Simulation summary

Mn2Ni2PdCu (space group I4/mmm) by r2SCAN -> computed band gap 0.00 eV
SrMnSi, (100) surface slab, about 10 Å thick (on the ordered crystal's own axes), with Ca for the outermost Sr by HSE12 -> total magnetic moment per atom 1.09 μB/atom
Cu3Zn (space group Pm-3m), (111) surface, 8.4 Å film by r2SCAN -> average nearest-neighbor distance ⟨d_NN⟩ 2.538 Å, height difference between the highest and lowest nuclei in the film 6.474 Å, shortest interatomic distance 2.532 Å
SrLaGaO4 (space group I4mm), (100) surface, 5.8 Å film by HSE12 -> computed band gap 3.85 eV
α-V2O5 (space group Pmmn), Ga substituting for V, 1 in 8 by r2SCAN (remark: doubtful: two programs disagree under PBEsol) -> ΔE_sub 5.90 eV
Hf2TaSe6, sheet by PBEsol -> WF 5.03 eV
Nb8CN4 (space group #123), P(N) center, 12.5% P by MVS -> DOS within ~0.4 eV of E_F 0.527 states/eV per atom
La2YAg6Al6 (space group #69) by TM (remark: doubtful: it includes the strain energy of another functional's geometry) -> mixing energy relative to YAg2Al2 and LaAg2Al2 in the I4/mmm structure 0.393 meV/atom
Ca4Zn3In (space group #139) by PET-OMat-S (machine-learned potential) -> E_f -0.31 eV atom⁻¹
In3AlAs2Sb2 (space group Pmm2), Se substituting for As (next to 4 In), 1 in 8 by PET-MAD-S 1.6+D3(BJ) (machine-learned potential) -> ΔE_sub -0.38 eV
TiRu4Ge3 (space group #139), (100) facet, 6.4 Å film by r2SCAN -> specific surface energy 1.66 J m⁻²
Ba3CaRu2O9 (space group P63/mmc), Mo substituting for Ru, 1 in 4 by PBEsol (remark: not the ground state) -> ΔE_sub -4.21 eV
B5N2PAs2 (space group Cm), neutral N vacancy (site 1 of 2), 30-atom cell by HSE06 -> computed width of the largest electronic gap close to E_F 0.572 eV, computed energy separation between the highest filled and lowest empty states 0.519 eV, net μ_spin per cell 1 μ_B, largest atomic spin magnetic moment 0.250 μ_B
AgAl2In3Se8 (space group P-4) by rVV10 -> computed band gap 0.40 eV
Sc2SbTe (space group R-3m), (11-20) surface, 8.2 Å film by r²SCAN+SOC (remark: doubtful: it includes the strain energy of another functional's geometry) -> specific surface energy 0.91 J m⁻²
Ni10PbSiAs2 (space group #139) by rev-vdW-DF2 -> DOS within ~0.4 eV of E_F 0.564 states/eV per atom